Calculated properties

Formula; Case; Method; Remark; Standard ΔG at 25 °C [kJ mol⁻¹]
aqueous conversion of [TiO(C2H4NO2)(OH)3(H2O)]²⁻ (distorted octahedral, singlet, ligand bound by 1 amine N) to [TiO(C2H4NO2)(OH)3]²⁻ (octahedral, singlet, ligand bound by 1 amine N and 1 carboxyl O); "balanced by liquid water; ligand, in any protonation state: glycinate"; PBE0-D3(BJ)/SMD//B3LYP-D4 with no outer waters; not checked against measurements; -18.5
aqueous conversion of [Pb(C2H6O7P2)(H2O)3] (roughly square pyramidal, singlet, ligand bound by 2 phosphoryl O, protonated at alcohol O and phosphoryl O ×2) to [Pb(C2H6O7P2)(H2O)2] (seesaw, singlet, ligand bound by 2 phosphoryl O, protonated at alcohol O and phosphoryl O ×2); "balanced by liquid water; ligand, in any protonation state: 1-hydroxyethane-1,1-diphosphonate"; ωB97M-V/SMD//B3LYP-D4 with no outer waters; not checked against measurements; -7.2